First-principles data

Calculations on NaAlI4 [I-4, tetragonal] with SG4 (remark: doubtful: it relaxed to a cell whose proportions differ from the given one's by over 8%) yield a hole mass (harmonic mean over directions) of 3.327 m_e.
With evGW@r2SCAN, we obtain for NaGaIn2Cl6 [R-3] a theoretical band gap of 5.27 eV.
With SCAN+rVV10, we obtain for GeSi7 [Cmm2, orthorhombic] a theoretical smallest direct gap of 0.561 eV.
Calculations on InB5P6 [R3, rhombohedral] with HSE06 yield a theoretical smallest direct gap of 2.308 eV.
Calculations on CsErS2 [R-3m, rhombohedral] with LDA+U yield a largest spin moment on one atom of 2.915 μB.
With SevenNet-l3i5 (machine-learned potential), we obtain for InAl4P5 [I-4] a volume of 21.8 Å³ per atom.
With r2SCAN, we obtain for wurtzite-derived Mg2SbN3 (-0.8% uniaxial strain along [001]) a lattice constant a of 10.28 Å, a lattice constant b of 5.905 Å, a lattice constant c of 5.314 Å, a density of 4.374 g/cm³, a mean distance to the nearest neighbour of 2.007 Å and a shortest distance from N to its first shell of neighbours of 1.955 Å.
Calculations on LiPr2S3H [Immm, orthorhombic] with HSE06 (remark: doubtful) yield a theoretical band gap of 1.39 eV.